GFN1-xTB (tight binding) run on Si2GeSn (space group P3m1), -4.5% biaxial strain in the (0001) plane finished: average volume per atom = 24 Å3/atom